Calculated properties

Within r²SCAN, an O atom (bonded to 2 In and 1 Ga; to 2 In and 2 Ga without the defect; 3.56 Å from the defect) at an O vacancy (charge +2; the missing O was bonded to 1 In, 2 Ga and 1 Zn; nearest metals In at 2.3 Å, Zn at 2.3 Å, Ga at 2.4 Å, Ga at 2.7 Å and Ga at 2.9 Å) in amorphous InGaZnO4 (remark: such values missed their lab check; a learned potential made the glass; includes a lasting rearrangement of the glass) is found to have a ¹⁷O NMR quadrupolar coupling parameter C_Q of 3.96 MHz and an electric-field-gradient (EFG) asymmetry η of 0.36.